First-principles data

self-diffusion along the symmetric tilt grain boundary of hcp Ru (boundary plane (101̄3), tilt axis [12̄10]) | r²SCAN (remark: this method missed its lab check) | migration barrier of the Ru vacancy (along [1-210]) 0.94 eV | migration barrier of the Ru vacancy (along [30-3-2]) 2.63 eV | migration barrier of the Ru self-interstitial (along [1-210]) 0.78 eV | migration barrier of the Ru self-interstitial (along [30-3-2]) 3.29 eV